Calculated properties

O-site F dopant in a-InGaZnO₄, at an O site originally bonded to Ga at 1.82 Å, In at 2.10 Å, In at 2.11 Å; HSE06 (relaxed in HSE06) (remark: a learned potential made the glass; not checked against measurements; one site in one model); V_O filling energy per ½F₂ (charge 0 vacant, +1 occupied, εF at the CBM, negative if energy is released): -4.65 eV; V_O filling energy per ½F₂ (charge +2 vacant, +1 occupied, εF at the CBM, negative if energy is released): -5.01 eV